Formula; Space group; Functional; Result
NaBa₂OsO₆; #225; r²SCAN; "average Bader volume per Na atom 7.0 Å³; average Bader volume per Ba atom 22.7 Å³; average Bader volume per Os atom 9.1 Å³; average Bader volume per O atom 13.4 Å³"
Sc₆As₂TeSe₃; #12; r²SCAN; "ε2^inter(3 eV) 6.4; ε2^inter(5 eV) 9.0"
TlGeVI₆; #149; HSE; "maximum absolute site-projected moment within V spheres 2.52 Bohr magnetons; maximum absolute site-projected moment within Ge spheres 0.12 Bohr magnetons"
K₂V₂O₅; #12; r2SCAN+U; calculated energy gap 1.7 eV